DFT results

* Hf4SeS3Te4, neutral Se-on-Te antisite (Se_{Te}) (site 1 of 2) in a sheet, 36-atom supercell, elemental reference states: MACE-MPA-0 (machine-learned potential) defect formation energy -0.70 eV
* Ga2AlP2As (No. 156), neutral P-on-As antisite (P_{As}), 24-atom supercell, elemental reference states: r²SCAN (remark: doubtful: it includes the strain energy of another functional's geometry) defect formation energy -0.34 eV